Simulation summary

Formula & Case & Theory & Remark & Result \\
\hline
amorphous SiO$_{2}$ with a methylated surface, used as a model of SiOCH, having 2.8 Si-CH$_{3}$ and 1.4 OH per square nanometer & bis(2,4-dimethylpentadienyl)ruthenium adsorbed, lateral cell area: 1.45 nm² & r²SCAN+rVV10 & one patch of a glass that a learned potential made; the slab may have a lower form & d(Ru_ads–H_surf), shortest 2.69 Å; Bader charge of the adsorbate 0.05 e \\
β-Si$_{3}$N$_{4}$(0001) slab carrying 6.0 OH and 6.0 NH surface groups per nm² & bis(cyclopentadienyl)ruthenium adsorbed, lateral cell area: 1.50 nm² & r²SCAN+rVV10 & the slab has a lower form & d(Ru_ads–H_surf), shortest 2.59 Å; Bader charge of the adsorbate 0.07 e \\
amorphous Ta$_{2}$O$_{5}$ film surface with an areal OH density of 4.7/nm² & (2,4-dimethylpentadienyl)(ethylcyclopentadienyl)ruthenium adsorbed, lateral cell area: 1.27 nm² & r²SCAN+rVV10 & one patch of a glass that a learned potential made; the slab has a lower form & d(Ru_ads–H_surf), shortest 2.57 Å; Bader charge of the adsorbate 0.08 e \\
amorphous Al$_{2}$O$_{3}$ film surface with an areal OH density of 7.2/nm² & (2,4-dimethylpentadienyl)(ethylcyclopentadienyl)ruthenium adsorbed, lateral cell area: 1.11 nm² & r²SCAN+rVV10 & one patch of a glass that a learned potential made; the slab has a lower form & d(Ru_ads–H_surf), shortest 2.50 Å; Bader charge of the adsorbate 0.05 e \\
TiN(111) with a full monolayer of O at the next-layer N lattice sites and 1/3 ML H bonded to O & bis(cyclopentadienyl)ruthenium adsorbed, lateral cell area: 0.93 nm² & r²SCAN+rVV10 & - & d(Ru_ads–H_surf), shortest 2.69 Å; Bader charge of the adsorbate 0.03 e \\
Si(100)-(2×1) with two H per dimer, one on each dimer atom & tricarbonyl(2,3-dimethylbutadiene)ruthenium adsorbed, lateral cell area: 1.18 nm² & r²SCAN+rVV10 & - & d(Ru_ads–H_surf), shortest 3.14 Å \\
amorphous TiO$_{2}$ film surface with an areal OH density of 4.1/nm² & tricarbonyl(trimethylenemethane)ruthenium adsorbed on a full inhibitor layer of (dimethylamino)trimethylsilane (bound by SiMe3(NMe2) + H* → SiC3H9* + C2H7N; 3.4 per nm²), less one molecule per cell,, lateral cell area: 1.46 nm² & r²SCAN+rVV10 & one patch of a glass that a learned potential made & d(Ru_ads–H_surf), shortest 2.89 Å; height of the precursor's Ru relative to the undisturbed layer's topmost non-H atom 0.5 Å; Bader charge of the adsorbate 0.01 e \\